Calculated properties

CaSc₅S₆ (C2/m); r2SCAN; mean Bader charge on calcium atoms: 1.39 e; mean Bader charge on scandium atoms: 1.64 e; mean Bader charge on sulfur atoms: -1.60 e
YGaI4 (C2/m); r2SCAN+rVV10; hole effective mass at 14° from the c axis: 0.35 m_e; b-axis hole effective mass: 0.63 m_e; hole effective mass at 14° from the normal to the bc plane: 1.1 m_e
C₁₂H₈FeMoN₂O₄ (P2₁/m); r2SCAN+rVV10; avg. spin mag. moment per Fe (own + induced): 4 μ_B
HfSiS (P4/nmm); r2SCAN; mean Bader charge on hafnium atoms: 1.85 e; mean Bader charge on silicon atoms: -0.63 e; mean Bader charge on sulfur atoms: -1.22 e
C₁₃H₁₄Cl₂CoN₂ (P2₁/m); r2SCAN+rVV10; B0: 12 GPa
MgPdPt₆ (P4/mmm); r2SCAN; imaginary part of the interband dielectric function at 0.5 eV: 148; imaginary part of the interband dielectric function at 0.75 eV: 88; imaginary part of the interband dielectric function at 1 eV: 59; imaginary part of the interband dielectric function at 1.25 eV: 40; imaginary part of the interband dielectric function at 1.5 eV: 32; imaginary part of the interband dielectric function at 2 eV: 21
Sc4C2F3 (P-3m1); r2SCAN+rVV10; real part ε1 of the complex permittivity for 633 nm light: 7.0; imaginary part of the dielectric function at 633 nm: 1.2
VF3 (I41/a); r2SCAN+U; Nv at room temperature: 1.6e+20 cm^-3; splitting between the top valence band and the next same-spin band: 0.16 eV